DFT results

compound	space group	case	theory	remark	result
HgMg₅S₂Te₄	P3m1, #156	-	DFT (r2SCAN)	-	hole eff. mass (directional harmonic avg.) 0.308 m_0
GeBi₂Se₄	R-3m, #166	-	LDA (VWN)	-	hole eff. mass (directional harmonic avg.) 0.260 m_0
In₂ScN₃	Cmc2₁, #36	-	DFT (PBEsol)	-	hole eff. mass (directional harmonic avg.) 0.777 m_0; isotropic shear modulus μ (Hill approximation) 49.33 GPa; Hill Young's modulus EH 132.4 GPa; polycrystalline Poisson's ratio ν (Hill average) 0.342; speed of sound (longitudinal, polycrystalline) 5.932 km/s
GaInMg₃O₆	R3m, #160	-	DFT (PBEsol)	doubtful	hole eff. mass (directional harmonic avg.) 2.191 m_0
Ca₃STe₂	I4/mmm, #139	-	PBEsol+D3	-	hole eff. mass (directional harmonic avg.) 0.332 m_0
Zn₆S₂Te₃Se	P1, #1	-	optB86b-vdW	-	hole eff. mass (directional harmonic avg.) 0.252 m_0
SrSnTe2	R-3m	-	DFT-LDA	-	hole eff. mass (directional harmonic avg.) 0.249 m_0
ThCu₂Br₆	P-31m, #162	-	HSE06+D3(BJ)	doubtful	hole eff. mass (directional harmonic avg.) 1.302 m_0
HgPb₂SeS₂	C2/c, #15	-	DFT (r2SCAN)	-	hole eff. mass (directional harmonic avg.) 0.403 m_0; isotropic shear modulus μ (Hill approximation) 15.68 GPa; Hill Young's modulus EH 40.68 GPa; polycrystalline Poisson's ratio ν (Hill average) 0.297; speed of sound (longitudinal, polycrystalline) 2.640 km/s
cubic perovskite HgCsF₃	-	ε_biax = -1.2% in the (111) plane	DFT (PBEsol)	doubtful	hole eff. mass (directional harmonic avg.) 0.844 m_0
BiBa₄SbO₈	Cmmm, #65	-	rev-vdW-DF2	-	hole eff. mass (directional harmonic avg.) 1.088 m_0
Zn₂Cd₂CaSe₅	R3m, #160	-	optB88-vdW	-	hole eff. mass (directional harmonic avg.) 0.281 m_0
PbGeSTe	Cm, #8	-	DFT (PBEsol)	-	hole eff. mass (directional harmonic avg.) 0.130 m_0
AgScSSe	R3m, #160	-	GAM	-	hole eff. mass (directional harmonic avg.) 0.442 m_0
ZnCd₂SeTe₂	Cm, #8	-	DFT (PBEsol)	-	hole eff. mass (directional harmonic avg.) 0.148 m_0; isotropic shear modulus μ (Hill approximation) 17.43 GPa; Hill Young's modulus EH 46.60 GPa; polycrystalline Poisson's ratio ν (Hill average) 0.337; speed of sound (longitudinal, polycrystalline) 3.499 km/s
YSc₄N₅	Immm, #71	-	DFT (r2SCAN)	-	hole eff. mass (directional harmonic avg.) 0.358 m_0; isotropic shear modulus μ (Hill approximation) 154.1 GPa; Hill Young's modulus EH 368.0 GPa; polycrystalline Poisson's ratio ν (Hill average) 0.194; speed of sound (longitudinal, polycrystalline) 9.354 km/s